DFT results

1. Y₂RuAl₄Ge₂ [I4/mmm]: r2SCAN meta-GGA rigidity modulus 60.4 GPa, Young modulus 149 GPa, Poisson's ratio 0.24, mass per unit volume 5.11 g/cm^3, hydrostatic bulk modulus 94.4 GPa, A^U 0.02
2. LaY2In2 [P4/mbm]: r2SCAN meta-GGA average Bader volume of La 32.5 Å3, average Bader volume of Y 20.4 Å3, average Bader volume of In 38.1 Å3
3. BaSnH2Cl8 [P-1]: r2SCAN+rVV10 E_form -1.44 eV atom⁻¹
4. InCrBr₂F [P4/mmm]: HSE06 hybrid DFT largest absolute integrated magnetization in any Cr atomic sphere 3.07 Bohr magnetons
5. ZnIn₁₂Bi₃ [P4/mmm]: r2SCAN meta-GGA Drude plasma energy ħΩ_p 5.94 eV, √⟨v_F²⟩ 9.47 ×10⁵ m/s, bulk resistivity × electron mean free path 14.4 ×10⁻¹⁶ Ω m², plasma frequency along the direction where it is lowest 5.86 eV, maximum plasma frequency 6.10 eV, product of resistivity and electron mean free path along the most favourable axis 14.2 ×10⁻¹⁶ Ω m²
6. Sc₄Pd₅In [P4/mmm]: r2SCAN meta-GGA rigidity modulus 38.4 GPa, Young modulus 104 GPa, Poisson's ratio 0.36, mass per unit volume 7.72 g/cm^3, hydrostatic bulk modulus 123 GPa, A^U 0.33
7. Mg₂Ru₅GeB₂ [P4/mbm]: r2SCAN meta-GGA E_form -0.27 eV atom⁻¹
8. Rb2PtH6 [Fm-3m]: r2SCAN meta-GGA conduction-band density-of-states effective mass 1.4 m₀, electron effective density of states (Nc) at 300 K 4.3e+19 cm⁻³, ΔE to next CB 2.40 eV, hole effective mass 9.1 m₀, hole DOS mass m_dh 25 m₀, effective DOS N_v (T = 300 K) 3.1e+21 cm⁻³